Compound; System; Functional; Remark; Built-in potential Vbi (n-type Schottky barrier at the top electrode minus that at the bottom, at D = 0) [V]
a shorted capacitor of polar (Pca21) ZrO2 (111) between Ru(0001) electrodes; 6 cation planes thick, hcp Ru strained to fit the film, abrupt single-domain model, polarization counted from cubic fluorite, with 1/2 O added and 1/2 H added for each outermost cation at its top interface; PBEsol on r²SCAN+rVV10 geometries; "not checked against measurements; such voltages were far off in lab checks, mostly with the wrong sign"; 0.25